Simulation summary

Calculations on w-AlN with 12.5% of the cation sites occupied by Mg and 12.5% by Zr (dopants filling adjacent c-planes in sequence) (zero stress, Al36Mg6Zr6N48 supercell, lowest-energy unconstrained polarization switching path found for 48 formula units) with r2SCAN+rVV10 (remark: not checked against measurements) yield a polarization switching barrier of 70.9 meV per formula unit.
Calculations on polar orthorhombic (Pca21) Hf0.5Zr0.5O2 with Mg on 3.12% of the cation sites and W on 3.12% of the cation sites (stress-free, one quasi-random Hf15Zr15MgWO64 cell, uniform polarization reversal with oxygen crossing the cation planes, through Pbcm) with HSE06 on r2SCAN+rVV10 geometries (remark: not checked against measurements) yield a polarization switching barrier of 177.8 meV per formula unit.
Calculations on HfO2:(Al,Ta) in the polar Pca2₁ phase, on 6.25% and 6.25% of cation sites respectively ((001) film, 0% biaxial strain, Hf28Al2Ta2O64 SQS cell, homogeneous polarization switching via Pbcm with O crossing the cation planes) with DFT (PBEsol) (remark: not checked against measurements) yield a polarization switching barrier of 163.7 meV per formula unit, an energy offset of the reversed-polarization state from the starting state, without dopant migration of 2.7 meV per formula unit and a spontaneous polarisation along c, taken as half the switched charge of 73.4 μC cm⁻².
With r2SCAN+rVV10, we obtain for Pca2₁ Hf0.5Zr0.5O2 with 6.25% Lu on cation sites, compensated by vacancies on 1.56% of O sites (biaxially strained (+2%) (111) film, single Hf15Zr15Lu2O63 SQS, coherent polarization reversal through the tetragonal structure) (remark: not checked against measurements) a polarization switching barrier of 31.7 meV per formula unit, an energy offset of the reversed-polarization state from the starting state, without dopant migration of 7.0 meV per formula unit, a spontaneous polarisation along c, taken as half the switched charge of 44.0 μC cm⁻² and an out-of-plane component of the spontaneous polarization (Ps) of 25.0 μC cm⁻².